{"compound": "CsTl2Sn2Cl7", "space_group": "Imm2", "method": "HSE06", "theoretical min. direct gap [eV]": 2.79, "theoretical E_g^SOC [eV]": 2.63, "theoretical E_g^dir (with SOC) [eV]": 2.63}
{"compound": "Ca5Sn", "space_group": "Cmmm", "method": "r²SCAN", "reflectivity (450 nm) [%]": 44, "reflectivity (550 nm) [%]": 52, "reflectivity (633 nm) [%]": 51, "reflectivity (650 nm) [%]": 53}
{"compound": "Sr2YGaCr2O7", "space_group": "Ima2", "method": "r2SCAN+U", "Cr 3d orbital occupancy per atom": 4.4, "occupied Cr 3d band centre relative to the VBM [eV]": -1.78, "O 2p orbital occupancy per atom": 5.1, "occupied O 2p band centre relative to the VBM [eV]": -3.81}
{"compound": "Cs5CaNi4F15", "space_group": "P6_3/mmc", "method": "r2SCAN+U shifted to the HSE06 gap", "energy at which direct absorption first reaches 1 per micrometre [eV]": 6.51, "theoretical absorption onset energy minus bandgap [eV]": 0.18, "energy at which direct absorption first reaches 10 per micrometre [eV]": 7.91, "absorption coefficient at 589 nm from direct transitions [per μm]": 0.00, "ideal solar cell efficiency η (thickness L = 0.5 μm, direct absorption) [%]": 0.0}
{"compound": "TiI3Br", "space_group": "P21/m", "method": "r2SCAN+rVV10", "Br quadrupolar coupling constant C_Q (absolute value) [MHz]": 84.6, "Br NQR frequency ν_NQR (highest line) [MHz]": 42.3}
{"compound": "Cd2At3Br", "space_group": "Pmm2", "method": "r2SCAN+rVV10", "theoretical min. direct gap [eV]": 1.53, "theoretical E_g^SOC [eV]": 0.83, "theoretical E_g^dir (with SOC) [eV]": 0.83}
{"compound": "URuH6", "space_group": "R-3m", "method": "r²SCAN", "volume [A^3/atom]": 8.1}
{"compound": "ScNbFe2", "space_group": "Fm-3m", "method": "r²SCAN", "Sc-3d N(E_F) per eV per Sc atom": 0.28, "Nb-4d N(E_F) per eV per Nb atom": 0.49, "Fe-3d N(E_F) per eV per Fe atom": 0.68}